PBE+D3 run on α-gallium oxide (R-3c) finished: theoretical E_gap = 2.76 eV; vs experimental value: band gap 5.1 eV (α, corundum)